Calculated properties

At the r²SCAN+U level, GaO$_{3}$V (space group R$\bar{3}$) shows a shear modulus μ of 89.5 GPa and an E-modulus of 237 GPa.